When Sc2BN3 [P3m1] is calculated with PET-OMAD-S (machine-learned potential), the V/N is 11.6 Å^3/atom.